DFT results

We ran r²SCAN on La2NiGa6 (Fm-3m, no. 225) and found that its V/N is 19.7 Å³ per atom. We ran GGA-PBEsol on Sc12SbAsSe10 (C2/m, no. 12) and found that its V/N is 20.1 Å³ per atom.